Calculated properties

| formula | case | functional | R(W-Cl) in the transition-state geometry, bond broken [angstrom] | lower bound on the magnitude of the imaginary frequency at the transition state [cm^-1] |
|---|---|---|---|---|
| Cu(110) surface, no adsorbates or surface termination groups | reaction WCl5 → WCl4* + Cl* (dissociative adsorption), surface supercell of 1.08 nm² | r²SCAN+rVV10 | 3.19 | 36 |